Q: What does DD-RSH-CAM give for silver indium telluride (Pna21)?
A: The calculated largest Eg near the Fermi energy is 1.229 eV and the calculated occupied-unoccupied gap is 1.229 eV.
In the lab, AgInTe2 (I-42d) shows a band gap of 1.0 eV (approximate).

Task: estimate the HSE06 result for a neutral interstitial helium atom in InCu2TlCl6 (R-3) (40-atom supercell).
Answer: calculated largest Eg near the Fermi energy 2.789 eV and calculated occupied-unoccupied gap 2.789 eV